tetragonal AlGa2N3 (I-4m2, no. 119)
functional: DFT-r2SCAN
lattice parameter a: 3.153 Å
lattice parameter c: 13.34 Å
ρ: 5.221 g/cm³
nearest-neighbor distance averaged over all atoms: 1.919 Å
average distance d_avg from N to the 4 nearest atoms: 1.929 Å

NbWS4 (P-6m2), P substituting for S (next to 3 Nb), 1 in 16
functional: PBE+D3(BJ)
lattice parameter a: 3.225 Å
lattice parameter c: 11.96 Å
average distance from the dopant site to its 3 nearest neighbors: 2.448 Å
volumetric strain based on volume per atom: -0.151 %